Calculations on a neutral Sc vacancy (site 1 of 2) in Sc2Au2SnGe [P-4m2] (24-atom cell, from the pure elements) with DFT (PBEsol) (remark: doubtful) yield a ΔE<sub>f</sub> of 3.4 eV.
Calculations on a neutral Al-on-vanadium antisite (Al<sub>V</sub>) (5-fold site) in AlC<sub>2</sub>V [No. 156] (32-site supercell, all Δμ = 0 relative to the elemental phases) with PET-MAD-S 1.6 (machine-learned potential) yield a ΔE<sub>f</sub> of 1.3 eV.
Calculations on a neutral missing N atom (v<sub>N</sub>) in titanium nitride (32-atom supercell, N-rich conditions) with r2SCAN meta-GGA (remark: doubtful: it includes the strain energy of another functional's geometry) yield a ΔE<sub>f</sub> of 3.2 eV.
With PET-OMat-S (machine-learned potential), we obtain for a neutral Sc-on-Al antisite (Sc<sub>Al</sub>) in AlSb<sub>2</sub>Sc [No. 160] (28-site supercell, all Δμ = 0 relative to the elemental phases) a ΔE<sub>f</sub> of -0.6 eV.
With PET-OMat-S (machine-learned potential), we obtain for a neutral Cl-on-As antisite (Cl<sub>As</sub>) in AsCa<sub>2</sub>Cl [No. 156] (+1.5% biaxial strain in the (0001) plane of the ordered structure, 36-atom supercell, referenced to the pure elements) a ΔE<sub>f</sub> of -0.2 eV.
With DFT (PBE), we obtain for a neutral Bi self-interstitial (Bi<sub>i</sub>) in Al<sub>5</sub>BiSb<sub>4</sub> [No. 119] (50-site supercell, all Δμ = 0 relative to the elemental phases) a ΔE<sub>f</sub> of 3.0 eV.
Calculations on a neutral Te self-interstitial (Te<sub>i</sub>) in trigonal tellurium (27-site supercell, all Δμ = 0 relative to the elemental phases) with PBE+D3 (remark: doubtful: it includes the strain energy of another functional's geometry) yield a ΔE<sub>f</sub> of 3.5 eV.
Calculations on a neutral missing Ga atom (v<sub>Ga</sub>) (4-fold site) in AlAsGaN [No. 156] (32-site supercell, all Δμ = 0 relative to the elemental phases) with SCAN (remark: doubtful: it includes the strain energy of another functional's geometry) yield a ΔE<sub>f</sub> of 0.2 eV.
With PBEsol+D3(BJ), we obtain for a neutral missing O atom (v<sub>O</sub>) in magnesium oxide (54-atom supercell, Mg-rich conditions) (remark: doubtful: it includes the strain energy of another functional's geometry) a ΔE<sub>f</sub> of 1.3 eV.
With DFT (PBEsol), we obtain for a neutral H interstitial defect (H<sub>i</sub>) in gallium phosphide (32-atom supercell, Ga-rich conditions) a ΔE<sub>f</sub> of 1.9 eV.
Calculations on a neutral missing Ti atom (v<sub>Ti</sub>) (site 2 of 2) in ordered Hf<sub>0.25</sub>Ti<sub>0.75</sub>N [No. 166] (32-site supercell, all Δμ = 0 relative to the elemental phases) with r2SCAN meta-GGA yield a ΔE<sub>f</sub> of 3.4 eV.
Calculations on a neutral H interstitial defect (H<sub>i</sub>) in half-Heusler lanthanum platinum bismuthide (24-site supercell, all Δμ = 0 relative to the elemental phases) with MACE-MPA-0 (machine-learned potential) yield a ΔE<sub>f</sub> of 0.5 eV.
Calculations on a neutral missing Mo atom (v<sub>Mo</sub>) in ordered W<sub>0.5</sub>Mo<sub>0.5</sub>N [No. 25] (32-site supercell, all Δμ = 0 relative to the elemental phases) with PET-MAD-S 1.6 (machine-learned potential) yield a ΔE<sub>f</sub> of -1.7 eV.
Calculations on a neutral missing Ti atom (v<sub>Ti</sub>) (site 2 of 2) in Hf<sub>2</sub>N<sub>5</sub>NbTi<sub>2</sub> [No. 160] (40-site supercell, all Δμ = 0 relative to the elemental phases) with r2SCAN meta-GGA yield a ΔE<sub>f</sub> of 2.5 eV.
With vdW-DF-cx, we obtain for a neutral missing Se atom (v<sub>Se</sub>) (site 5 of 5) in SSe<sub>5</sub>Sn<sub>3</sub> [No. 156] (36-site supercell, all Δμ = 0 relative to the elemental phases) (remark: doubtful: it includes the strain energy of another functional's geometry) a ΔE<sub>f</sub> of 1.2 eV.
Calculations on a neutral missing Ni atom (v<sub>Ni</sub>) in Na<sub>2</sub>NiO<sub>2</sub> [No. 71] (35-site supercell, all Δμ = 0 relative to the elemental phases) with r2SCAN meta-GGA yield a ΔE<sub>f</sub> of 3.3 eV.